DFT results

- cubic Sc2O3, N-Al pair (N_O–Al_Sc), charge +4, C1 symmetry, local vibrational mode: the highest of 6 found about its light atoms: RPBE at r²SCAN's lattice (remark: its lab check passed, but had no case like this) harmonic wavenumber 1192 cm-1
- 2H-MoS2, Se-O pair (Se_S–O_S), 2H polytype, at the measured lattice, charge 0, C1 symmetry, local vibrational mode: the 2nd highest of 4: HSE06 (remark: may lie within the host's longitudinal optical band) harmonic wavenumber 505 cm-1
- SiO2(101) (α-cristobalite, 4.9 single silanols/nm²), gain peak (mostly the umbrella of CH3 bonded to N) in the infrared difference spectrum (after less before, reacting groups only, field normal to the surface, 20 cm-1 line width) of the step O-H* + Mo(NMe2)4 → O-Mo(NMe2)3* + HNMe2, 1.6 nm² supercell: r²SCAN+rVV10 (remark: such values missed their lab check in r2SCAN+rVV10; the product may have lower forms) harmonic wavenumber 1439 cm-1
- HfZrO4 (Pc, No. 7), Y-N pair (Y_Zr–N_O), polar orthorhombic phase, Hf and Zr in alternate (001) planes, charge +2, at a 3-fold site of O, C1 symmetry, local vibrational mode: the only one: r2SCAN (remark: its lab check passed, but had no case like this; the structure may be metastable in r2SCAN) harmonic wavenumber 937 cm-1, harmonic wavenumber (¹⁵N in place of ¹⁴N at the defect's N) 916 cm-1
- a-InGaZnO4 with 6.9 surface OH sites per nm², band of the bend of OH bonded to Ga and In (mixed with the bend of OH bonded to two Zn; the 3rd highest in wavenumber of 4 such; one mode per cell) at the reacting site before the step O-H* + O-WF5* → (O)2WF4* + HF (earlier: WF6 binds at O-H and loses F as HF), 1.2 nm² supercell: rev-vdW-DF2 (remark: such values missed their lab check in r2SCAN+rVV10; one small patch, and a learned potential made the glass) harmonic wavenumber 856 cm-1
- hydroxylated hexagonal La2O3(0001), with 10.0 OH per nm², band of the O-H stretch of OH bonded to three La (the lower in wavenumber of 2 such; one mode per cell) at the reacting site before the step O-H* + O-HfCl3* → (O)2HfCl2* + HCl (earlier: HfCl4 binds at O-H and loses Cl as HCl), 1.2 nm² cell: r²SCAN+rVV10 (remark: such values missed their lab check in r2SCAN+rVV10; one of several forms of this termination) harmonic wavenumber 3763 cm-1, anharmonic wavenumber (Morse estimate) 3572 cm-1, harmonic wavenumber with D in place of H 2740 cm-1
- uncovered (110) face of molybdenum, loss peak (mostly the O-C stretch of CH3 bonded to O) in the infrared difference spectrum (after less before, reacting groups only, field normal to the surface, 20 cm-1 line width) of the step OMe* → H2C=O* + H* (earlier: OMe is adsorbed alone), 1.1 nm² supercell: r²SCAN+rVV10 (remark: such values missed their lab check in r2SCAN+rVV10; the product may have lower forms) harmonic wavenumber 1005 cm-1
- zinc-blende ZnS (F-43m), interstitial H, charge -1, C2v symmetry, local vibrational mode: the 2nd highest of 3: PBEsol at r²SCAN's lattice harmonic wavenumber (64-site cell, one k-point) 1022 cm-1
- β-Si3N4(0001) with NH2 and NH coverages of 6.0 and 6.0 nm⁻², band of the bend of NH bonded to two Si (mixed with the wag of NH2 bonded to Si; torsion of NH2 bonded to Si; the lower in wavenumber of 2 such; one mode per cell) at the reacting site after the step Mo(CO)6 → Mo(CO)5* + CO, 1.5 nm² supercell: PBEsol (remark: such values missed their lab check in r2SCAN+rVV10; the product may have lower forms; less sure, as it couples to atoms that were held) harmonic wavenumber 732 cm-1
- beta-Ga2O3, Si-Li pair (Si_Ga–Li_Ga), charge 0, at a 4-fold site of Ga, C1 symmetry, local vibrational mode: the 3rd highest of 3, mainly a stretch of O-Si: PBEsol at r²SCAN's lattice (remark: its lab check passed, but had no case like this; may lie within the host's longitudinal optical band) harmonic wavenumber 818 cm-1
- GaAs, Se-C pair (Se_As–C_As), charge 0, Cs symmetry, local vibrational mode: the 3rd highest of 3, mainly a stretch of Ga-C: r2SCAN harmonic wavenumber 545 cm-1, harmonic wavenumber (64-site cell, one k-point) 547 cm-1, harmonic wavenumber (¹³C in place of ¹²C at the defect's C) 525 cm-1
- uncovered (110) face of tungsten, band of the skeletal bend at C bonded to O and three W (mixed with the W-C stretch of C bonded to O and three W; skeletal bend at W bonded to C, O and 10 W; one mode per cell) at the reacting site after the step Ru(dmbd)(CO)3 → Ru(dmbd)(CO)2* + CO* (dmbd = 2,3-dimethylbutadiene), 1.1 nm² supercell: rev-vdW-DF2 (remark: such values missed their lab check in r2SCAN+rVV10; the product may have lower forms) harmonic wavenumber 321 cm-1